Computed values

* V2MoCr (space group #225), (110) face, 12.6 Å film: PBEsol near-Fermi-level density of states (DOS, window half-width ≈ 0.2 eV) 1.007 states/eV per atom
* InGaAlSb3 (space group #3), point defect Ti(In), 1 in 4: MS1 (remark: doubtful: it includes the strain energy of another functional's geometry) ΔE_sub 0.74 eV
* ScZn2Ga2 (space group #139), (100) face, 7.8 Å film: r2SCAN+rVV10 computed bandgap energy 0.00 eV
* Sr2MgAu (space group #123), (110) face, 16.1 Å film: LDA (remark: doubtful: it includes the strain energy of another functional's geometry) surface energy γ 0.60 J m-2